First-principles data

## monoclinic BaZnSi₂O₆ in No. 15
DFT (r2SCAN) results
atomic volume: 12.4 Å³/atom

## trigonal Ca₂SBr₂ in No. 164
r²SCAN+rVV10 results
ρ: 3.21 g cm⁻³
formation energy with respect to competing phases: 9 meV per atom
cohesive energy: 4.46 eV/atom